First-principles data

According to LDA, AlVO2Se2 (P-6m2) (at 4 GPa) has a magnetization M of 0.1 μ_B/atom.